First-principles data

Formula	Symmetry	System	Method	Remark	Result
Al₃Ti	I4/mmm	slip by 1/2[111̄] on the (112) plane, glide plane in the 2.29 Å interlayer gap	r²SCAN	-	magnitude of the slip vector 5.063 angstrom
gas-phase oxygen atom transfer reaction MoI₄ + N₂O → MoOI₄ + N₂	-	-	PBE0-D3(BJ)//ωB97X-D3(BJ)	the same calculation in ωB97M-V missed its lab check on transition metals' reaction enthalpies	heat of reaction ΔH at 298 K -211.1 kJ mol⁻¹
beta-Ga₂O₃	C2/m	Mn at the Ga position, Ga site with O coordination number 6 and average bond distance 2.00 Å, supercell moment 3 μB for charge +1, 4 μB for charge 0	HISS	such values missed their lab check	photoluminescence linewidth at 0 K for recombination of a conduction-band electron with the defect in charge state +1 0.65 eV
(2×2)-O/Ru(0001) (0.25 ML, hcp hollow)	-	Si atom (in SiH; bonded to H, and to 3 Ru of the surface) of reacted SiH4 (split into SiH2 (on Ru) and 2 × H (on Ru)), surface coverage 0.99 nm⁻²	RPBE ΔSCF on r2SCAN+rVV10 geometries	not checked against measurements; other products may be lower	Si 2p3/2 binding energy shift relative to Si bonded to 4 H in gas-phase SiH₄, with the work function of the adsorbate-free surface added -2.56 eV
Cl abstraction from SiClOC(CH₃)(CHC(CH₃)(O))* by the Ru/Si-terminated CsCl-type RuSi(110) surface to give SiOC(CH₃)(CHC(CH₃)(O))* and Cl*	-	-	r2SCAN+rVV10//rev-vdW-DF2	the same calculation in rev-vdW-DF2 missed its lab check	activation barrier relative to the adsorbed reactant 0.96 eV
the aqueous cleavage of the Si-O bond of Si(OH)2F-OSiH3 (a cluster model of SiO2) by water (helped by F⁻)	-	3 further explicit waters, etchant at 1 mol/L, associative path	ωB97M-V/SMD//B3LYP-D4	this method missed its lab check	gas-phase electronic term ΔE‡_gas of the Gibbs energy of activation at 25 °C -28.4 kJ mol⁻¹; ΔΔG‡_solv (continuum model, 25 °C) 6.0 kJ mol⁻¹; contribution of the zero-point energy change to the free energy of activation at 25 °C 4.2 kJ mol⁻¹; thermal enthalpy term in the activation free energy at 25 °C -2.9 kJ mol⁻¹; activation entropy term −TΔS‡ at 25 °C 60.3 kJ mol⁻¹
WSi₂ thermal ALD with alternating WCl₅ and SiH₂Cl₂ pulses, WCl₅ first, on Si-terminated tetragonal WSi₂(112)	-	doses: 10 Pa for 2 s then 100 Pa for 10 s, with 5 s purges	a mean-field microkinetic model on optB88-vdW//rev-vdW-DF2 (worse than guessing on published processes)	this model missed its lab check; some by-products' volatility is assumed; saturation is unsure, as dense layers rebuild the surface; self-limited growth; the amount may depend on the film's assumed reach	net growth per cycle of silicon at a deposition temperature of 400 °C 3.0 atoms/nm²; net growth per cycle of tungsten at a deposition temperature of 400 °C 1.5 atoms/nm²
amorphous Ta₂O₅ with 4.7×10¹⁴ OH/cm²	-	reaction O-H* + Hf(MeCp)2Me(OMe) → O-Hf(MeCp)2(OMe)* + CH4 (Hf(MeCp)2Me(OMe) = methoxo(methyl)bis(methylcyclopentadienyl)hafnium), at a gas pressure of 10 Pa, in a 1.27 nm² simulation cell	transition-state theory on HSE06-D3(BJ)//r2SCAN+rVV10	r2SCAN+rVV10 missed its lab check on sticking probabilities; one patch of a glass that a learned potential made; the slab has a lower form	lg(k_rev/s⁻¹), T = 250 °C -7.8; log10 of the reaction probability per impingement at T = 250 °C 0.0